SnGeSi₂O₈ (Cmmm) (-0.8% biaxial strain in the (001) plane) was studied in PBE, where its largest Sn–ligand distance in the first coordination shell equals 2.047 Å and its (001) out-of-plane strain equals 0.503 %.
Ag₃SnP₇ (P2₁/m) (+1% biaxial strain in the (001) plane) was studied in r2SCAN, where its largest Sn–ligand distance in the first coordination shell equals 2.871 Å and its (001) out-of-plane strain equals -0.432 %.
Within r2SCAN, Sn₃SiO₈ (C2/m) (+1% biaxial strain in the (001) plane) is found to have a largest Sn–ligand distance in the first coordination shell of 2.111 Å and a (001) out-of-plane strain of -1.125 %.
Within r2SCAN, SnSi₇ (Amm2) (+1% biaxial strain in the (001) plane) is found to have a largest Sn–ligand distance in the first coordination shell of 2.544 Å and a (001) out-of-plane strain of -0.761 %.
Within PBE, Mn₂Ir₂SnSi (Pmn2₁) (+2% biaxial strain in the (001) plane) is found to have a largest Sn–ligand distance in the first coordination shell of 2.946 Å and a (001) out-of-plane strain of -1.908 %.
Ag₂Cu₃NiSn₂ (Pm) (+3% biaxial strain in the (100) plane) was studied in PBE, where its largest Sn–ligand distance in the first coordination shell equals 3.270 Å and its (100) out-of-plane strain equals -4.137 %.
Sn₃Ge₃Si₄ (Imm2) (+2.4% biaxial strain in the (100) plane) was studied in PBE, where its largest Sn–ligand distance in the first coordination shell equals 2.686 Å and its (100) out-of-plane strain equals -1.431 %.
Within PBEsol, SnSb (Pmna) (-3% biaxial strain in the (001) plane) is found to have a largest Sn–ligand distance in the first coordination shell of 3.231 Å and a (001) out-of-plane strain of 3.195 %.
SnSiGe₂ (Pmm2) (-2% biaxial strain in the (010) plane) was studied in r2SCAN, where its largest Sn–ligand distance in the first coordination shell equals 2.580 Å and its (010) out-of-plane strain equals 1.191 %.
Sn9Si7 (Cmm2) (+1.6% biaxial strain in the (001) plane) was studied in PBEsol, where its largest Sn–ligand distance in the first coordination shell equals 2.787 Å and its (001) out-of-plane strain equals -1.518 %.
Within rev-vdW-DF2, a nanosheet of SnGeSe₂ (+1.2% biaxial strain in its plane) (remark: doubtful) is found to have a largest Sn–ligand distance in the first coordination shell of 2.797 Å.
Within LDA, Ag₃Cu₃Sn₂ (Pm) (+1.5% uniaxial strain along [010]) is found to have a largest Sn–ligand distance in the first coordination shell of 2.977 Å and an average transverse strain of -0.549 %.